DFT results

## low-density amorphous InGaZnO4 (5.53 g/cm³) with one O atom replaced by N, O site, original bond lengths 1.86 Å (Ga), 1.96 Å (Zn), 2.11 Å (In)
DFT-r2SCAN results
remark: a learned potential made the glass; not checked against measurements, and a related check on crystals missed; one site in one model
energy of reaction of ½N2 with the oxygen vacancy of charge 0 to give a filled site of charge -1 (Fermi level at the bottom of the conduction band, negative if energetically favourable): 0.19 eV
energy of reaction of ½N2 with the oxygen vacancy of charge +2 to give a filled site of charge -1 (Fermi level at the bottom of the conduction band, negative if energetically favourable): 0.42 eV